Calculated properties

1. InGaTe2 [I4/mcm]: DFT (PBEsol) bulk modulus 29 GPa